DFT results

theta-aluminum(III) oxide, F_O defect, charge 0, spin 1/2, on the O site with 3 Al at a mean 1.79 Å, about Cs symmetry, nucleus: Al with 6 O at 1.84 to 2.01 Å, 3.23 Å from the atom with the most spin, mean of 2 alike
functional: HSE06 hybrid DFT
remark: this charge is never the stable one; the isotropic part lacks core polarization
aluminum-27 A-tensor principal value closest to zero: 27.4 MHz
intermediate-magnitude principal component of A(²⁷Al): 27.5 MHz
largest-magnitude principal value of the ²⁷Al hyperfine tensor: 31.6 MHz

wurtzite AlN (P63mc), As on Al's site, charge -1, spin 1/2, about Cs symmetry, nucleus: Al with 4 N at 1.88 to 1.90 Å, 5.07 Å from the atom with the most spin, mean of 2 alike
functional: HSE06 hybrid DFT
remark: this charge is never the stable one; the isotropic part lacks core polarization
aluminum-27 A-tensor principal value closest to zero: 9.33 MHz
intermediate-magnitude principal component of A(²⁷Al): 9.39 MHz
largest-magnitude principal value of the ²⁷Al hyperfine tensor: 11.7 MHz